According to HSE06 on r²SCAN geometries, an In atom (neighbours O at 2.10, 2.13, 2.17, 2.17, 2.48 and 2.50 Å; nearest metal Zn at 3.10 Å; 4.75 Å from the defect) at an O vacancy (charge +1; the missing O was bonded to 2 In and 1 Zn; nearest metals Zn at 1.7 Å, In at 2.1 Å, In at 2.1 Å, Zn at 2.9 Å and Zn at 3.2 Å) in a-In-Zn-O (cation ratio In:Zn = 1:2) (remark: a learned potential made the glass; this form is never the stable one in HSE06) has a net s spin on the atom (in its PAW sphere) of 0.003 electrons, a net p spin on the atom (in its PAW sphere) of 0.002 electrons and a net d spin on the atom (in its PAW sphere) of 0.000 electrons. According to DFT-r2SCAN, an O atom (neighbours Ga at 1.81 Å (which has 4 O), Zn at 2.03 Å (4 O), In at 2.13 Å (4 O), Zn at 2.37 Å (4 O); 3.45 Å from the defect) at an O vacancy (charge +1; the missing O was bonded to 2 In and 1 Zn; nearest metals In at 2.1 Å, In at 2.3 Å, Zn at 2.3 Å, In at 3.0 Å and In at 3.2 Å) in amorphous In-Ga-Zn oxide (In:Ga:Zn = 2:1:3) (remark: a learned potential made the glass; this form is never the stable one in HSE06) has a net s spin on the atom (in its PAW sphere) of 0.005 electrons and a net p spin on the atom (in its PAW sphere) of 0.046 electrons. At the DFT-r2SCAN level, a Ga atom (neighbours O at 1.83, 1.83, 1.87 and 1.88 Å; nearest metal Zn at 3.00 Å; 3.16 Å from the defect) at an O vacancy holding two H (charge +1; as two H on metals; the missing O was bonded to 1 In, 1 Ga and 2 Zn; nearest metals Ga at 1.7 Å, Zn at 1.9 Å, Zn at 2.3 Å, In at 2.8 Å and Zn at 3.5 Å) in amorphous oxide with a metal composition of In:Ga:Zn = 1:3:2 (remark: a learned potential made the glass; this form is never the stable one in HSE06) shows a net s spin on the atom (in its PAW sphere) of -0.001 electrons, a net p spin on the atom (in its PAW sphere) of -0.001 electrons and a net d spin on the atom (in its PAW sphere) of 0.001 electrons. At the DFT-r2SCAN level, an O atom (neighbours Zn at 1.95 Å (which has 4 O), Ga at 2.03 Å (5 O), In at 2.15 Å (3 O), In at 2.15 Å (6 O); 3.32 Å from the defect) at an O vacancy (charge +1; the missing O was bonded to 1 In, 1 Ga and 2 Zn; nearest metals In at 1.7 Å, Ga at 2.0 Å, Zn at 2.3 Å, Zn at 2.6 Å and Ga at 3.5 Å) in amorphous InGaZnO4 (cooled at 3 K/ps) (remark: a learned potential made the glass; this form is never the stable one in HSE06) shows a net s spin on the atom (in its PAW sphere) of 0.002 electrons and a net p spin on the atom (in its PAW sphere) of 0.044 electrons.